At the PBEsol level, Y2La4O9 (No. 12) shows a conduction-band effective mass of 1.21 m₀.

According to PBEsol, alpha-PbF2 (Pnma) (+2.4% biaxial strain in the (001) plane) has a conduction-band effective mass of 0.83 m₀.

According to PBE, SiO2 (silicon dioxide) (No. 46) (+2.25% equibiaxial strain in (100)) has a conduction-band effective mass of 1.56 m₀. As measured, SiO2 (amorphous) has an electron mass of 0.5 m_e (film, tunnelling effective mass, thermally grown thin oxide, Fowler-Nordheim tunnelling).

According to r²SCAN, MgGeO2 (No. 8) has a conduction-band effective mass of 0.77 m₀.

According to PBE, ordered Si0.5Ge0.5 (No. 11) has a conduction-band effective mass of 0.27 m₀.

At the GFN1-xTB (tight binding) level, ordered W0.5Mo0.5S1.75Se0.25 (No. 156) (-1% equibiaxial strain in (0001)) (remark: doubtful: it relaxed to a cell whose proportions differ from the given one's by over 8%) shows a conduction-band effective mass of 0.91 m₀.

According to PBEsol, Sn2SrPbO6 (No. 123) has a conduction-band effective mass of 0.23 m₀.

According to r²SCAN, CuKO (No. 139) (constrained to the RbCuO lattice) has a conduction-band effective mass of 0.65 m₀.

According to PBE, Zn4CdMgO6 (No. 8) has a conduction-band effective mass of 0.16 m₀.

According to PBEsol, WTeMo2O12 (No. 8) ((001) plane strained biaxially by -1.5%, remaining dimensions unchanged) has a conduction-band effective mass of 0.81 m₀.

According to PBE, Tl6TeO6 (No. 148) (+2.25% axial strain in the [1-100] direction) (remark: doubtful) has a conduction-band effective mass of 0.48 m₀.

At the r²SCAN level, rock-salt potassium fluoride (external pressure of 10 GPa) shows a conduction-band effective mass of 0.52 m₀.

According to r²SCAN+D3(BJ), LiCuCl2 (R-3m) has a conduction-band effective mass of 0.40 m₀.

According to r²SCAN+D3(BJ), 3R-gallium(II) selenide has a conduction-band effective mass of 0.14 m₀. As measured, GaSe (phase not stated) has an electron mass of 0.5 m_e (in the basal plane).

At the PBEsol level, MgPbSeTe (No. 156) shows a conduction-band effective mass of 0.40 m₀.

According to PBEsol, B2AsSb (No. 160) (constrained to the B2PSb lattice) has a conduction-band effective mass of 0.29 m₀.